First-principles data

Formula & Symmetry & Method & Net moment [μB/atom] \\
\hline
O4 Sn1 Zr1 & Pmn21 & r2SCAN & 0.00 \\